| Crystal | System | Method | Shortest interfacial C–Ir bond, adsorbate C to surface Ir [Å] | Carbon–carbon bond length in the adsorbate [Å] | Intra-adsorbate C–H bond length [Å] |
|---|---|---|---|---|---|
| CHC adsorbed on CH₃C-precovered Ir(111) with 4.8 CH₃C per nm² | lateral cell area: 1.03 nm² | rev-vdW-DF2 | 1.91 | 1.35 | 1.09 |